DFT results

WC run on ZrMoP2 [Imm2] finished: cell volume per atom = 16 Å³/atom